Within r2SCAN+U, rhombohedral V3CrMg2O8 (space group R-3, #148) is found to have a Pugh's ratio B/G of 2.54, a longitudinal wave speed cL of 8.02 km s⁻¹, a transverse sound velocity of 4.07 km s⁻¹, an average elastic wave velocity vm of 4.56 km s⁻¹, a Debye temperature of 618 K and a lower limit of lattice thermal conductivity of 1.9 W/(m·K).

tetragonal Sn4Zn3AgSr2 (space group P-4m2, #115) was studied in r²SCAN (remark: metallic, and in good metals electrons carry most of the heat), where its Pugh's ratio B/G equals 2.88, its longitudinal wave speed cL equals 3.50 km s⁻¹, its transverse sound velocity equals 1.71 km s⁻¹, its average elastic wave velocity vm equals 1.92 km s⁻¹, its Debye temperature equals 196 K and its lower limit of lattice thermal conductivity equals 0.45 W/(m·K).

Within r2SCAN+U, MnNbF6 (space group P-1) is found to have a Pugh's ratio B/G of 0.83, a longitudinal wave speed cL of 3.02 km s⁻¹, a transverse sound velocity of 2.06 km s⁻¹, an average elastic wave velocity vm of 2.24 km s⁻¹, a Debye temperature of 272 K and a lower limit of lattice thermal conductivity of 0.66 W/(m·K).

Within r2SCAN+rVV10, Cs2Hg3I8 (space group Cm) is found to have a Pugh's ratio B/G of 2.18, a longitudinal wave speed cL of 1.73 km s⁻¹, a transverse sound velocity of 0.93 km s⁻¹, an average elastic wave velocity vm of 1.03 km s⁻¹, a Debye temperature of 87 K and a lower limit of lattice thermal conductivity of 0.16 W/(m·K).